[r2SCAN] O-vacancy defect near the Al2O3–4H-SiC(0001) interface, 0.8 Å into the amorphous Al2O3 from interface 1, the Si face, (0001), of 4H-SiC against Al2O3, total charge +2, reaction: H in the O vacancy + H on a nearby anion → the vacancy + H2 (remark: one path at one site in one model; only H's modes are counted, with one too many at the saddle; not checked against measurements): zero-point correction to the forward barrier (with hydrogen) = -0.153 eV, zero-point correction to the forward barrier (with deuterium) = -0.108 eV, zero-point correction to the reverse barrier (with hydrogen) = -0.021 eV, zero-point correction to the reverse barrier (with deuterium) = -0.015 eV, zero-point correction to the reaction energy (with hydrogen) = -0.131 eV, zero-point correction to the reaction energy (with deuterium) = -0.093 eV